Formula; Space group; Functional; Volume [Å³/atom]
Zr2I3Cl3; Amm2; r²SCAN+rVV10; 34
Sc2ZrGa; P4/mmm; r²SCAN; 21